formula, symmetry, functional, G-modulus [GPa], E [GPa]
CsHf3Bi4Sb, P6/mmm, r2SCAN, 15, 39
La2Si2As2P3H, P2_1, r2SCAN, 41, 103
ScMo(BO3)2, R-3, r2SCAN+U, 84, 218
Cs2PbGe, P-42c, r2SCAN, 5, 12
CoOs2P6, P-1, r2SCAN, 156, 372
Y5ZnSb4, I4/m, r2SCAN, 30, 77
NbW4Ge2Si8, I4/mmm, PBEsol, 176, 416
Mg2Pd2GeTe, P-4m2, r2SCAN+rVV10, 29, 80